Simulation summary

Task: estimate the optB88-vdW//rev-vdW-DF2 result for the dissociation step EtC5H5(ad) → EtC5H4(ad) + H(ad) on the Ir(100) facet (EtCpH: 1-ethylcyclopentadiene) (remark: not checked against measurements).
Answer: ΔE of reaction with adsorbates at infinite separation -0.66 eV

Task: estimate the rev-vdW-DF2 result for the CH3OH* → CH3O* + H* step on the (0001) facet of Ru precovered with 1.3 COD per nm² (1.59 nm² cell, cod: 1,5-cyclooctadiene).
Answer: breaking O-H bond distance at the TS 1.42 Å, ν_imag of the transition state (magnitude, slab frozen) 994 cm-1, Q_ads^TS (Bader, net) -0.40 e and change in forward activation energy on including zero-point energy -0.23 eV

Task: estimate the HSE06 ΔSCF on r2SCAN geometries result for C on O's site next to Ga on Hf's site in HfZrO4 (Pc) (polar orthorhombic phase, Hf and Zr in alternate (001) planes, charge +3, on the O site with 2 Zr at 2.04 to 2.16 Å and 1 Hf at 2.13 Å, atom: O with 1 C at 1.43 Å, 1 Zr at 2.14 Å and 1 Hf at 2.26 Å, 1.4 Å from the defect) (remark: such values missed their lab check).
Answer: oxygen 1s core-electron binding energy minus its value at the same site in the defect-free lattice 1.76 eV and O 1s core-level shift with respect to the site-averaged pristine bulk value 1.99 eV

Q: What does r2SCAN give for an O vacancy with added H near the interface of amorphous La2O3 on amorphous SiO2 (1.6 Å into the amorphous SiO2 from interface 1) (remark: one site in one model; the passivant doesn't stay bonded at the defect; its depth differs with its charge; the same calculation in HSE06 missed its lab check)?
A: The ε(+1/-1) − E_VBM, a-La2O3 is 2.88 eV.

Task: estimate the B3LYP-D4/C-PCM with no outer waters result for aqueous [MoO2(C2HO4)2(C2O4)]²⁻ (distorted octahedral, singlet, ligand bound by 4 carboxyl O, protonated at carboxyl O ×2; ligand, in any protonation state: oxalate).
Answer: shortest Mo–O bond distance to the ligand's carboxyl O 1.997 Å, max r(Mo–O) for bound carboxyl O 2.249 Å, shortest Mo–oxo ligand bond 1.694 Å and longest Mo–O_oxo bond length 1.702 Å

Task: estimate the r2SCAN+rVV10 result for the short-circuited W(110)/Pca2_1-HfO2(001)/W(110) heterostructure (8 cation planes thick, bcc W strained to fit the film, abrupt single-domain model, polarization counted from cubic fluorite, with 1/2 O added for each outermost cation at its top interface, polarized away from the top interface) (remark: not checked against measurements; includes any change in the interface's reconstruction).
Answer: uncorrected change in energy on oxygen uptake by the stoichiometric interface, with O2 at 0 K as reference -4.23 eV per O added

Q: What does DD-r2SCAN give for Zn_Ga in β-gallium(III) oxide (on the Ga site with 4 O neighbours at a mean 1.84 Å, net spin 2 μB at charge +1 and 1 μB at charge 0, in a metastable form at charge 0) (remark: the host also self-traps holes; such values missed their lab check)?
A: The vertical photoluminescence energy for hole capture at charge 0 is 0.24 eV and the vertical optical ionization energy, hole to the valence band, initial charge state +1 is 2.87 eV.

Task: estimate the r2SCAN result for Si3Ge (P-4m2) with N on 1.56% of the Ge sites (1.9×10²⁰ cm⁻³) (ordered alloy, periodic array of neutral dopants, at the undoped r2SCAN lattice, a competing form, site symmetry -42m) (remark: not checked against measurements).
Answer: energy relative to the preferred form with site symmetry m 0.30 eV, average N nearest-neighbor distance 2.034 Å and deviation of the nitrogen position from the ideal site 0.00 Å

Task: estimate the rev-vdW-DF2 result for the band of the antisymmetric Ru-C stretch of C bonded to O and Ru (mixed with the skeletal bend at C bonded to three C and Ru; one mode per cell) at the reacting site after the step Ru(dmbd)(CO)3 → Ru(dmbd)(CO)2* + CO (dmbd = 2,3-dimethylbutadiene) on β-Si3N4(0001) with surface densities of 6.0 nm⁻² for NH2 and 6.0 nm⁻² for NH (1.5 nm² cell) (remark: such values missed their lab check in r2SCAN+rVV10; the product may have lower forms; less sure, as it couples to atoms that were held).
Answer: ν̃_harm 468 cm-1

Task: estimate the HSE06 on r2SCAN geometries result for an O atom (bonded to 3 Ga at 1.83 to 1.99 Å) in a-InGaZnO (In:Ga:Zn = 1:4:1) (defect-free, quenched sample 7) (remark: such values missed their lab check; a learned potential made the glass).
Answer: ¹⁷O quadrupole coupling C_Q (eQV_zz/h) -4.94 MHz

Task: estimate the HSE06 ΔSCF on r2SCAN geometries result for an O atom (neighbours Zn at 1.92 Å (which has 4 O), Zn at 1.96 Å (4 O), Zn at 2.04 Å (5 O), Zn at 2.07 Å (4 O)) in amorphous oxide of Ga and Zn in the atomic ratio 1:5 (defect-free, quenched sample 3) (remark: not checked against measurements; a learned potential made the glass).
Answer: core-electron binding energy shift ΔCEBE of O 1s from the O mean in the defect-free film -0.15 eV

Q: What does harmonic transition-state theory on RPBE//rev-vdW-DF2 give for the surface reaction HCOOH(ads) → HCO(ads) + OH(ads) on CO-covered Rh(211) (9.4 CO per nm²) (1.07 nm² cell)?
A: The log10(k_rev/s⁻¹) at 300 °C, per site at unit coverages is 0.9 and the log10 of the reactive uptake coefficient at 300 °C, excluding site blocking by the layer is -29.3.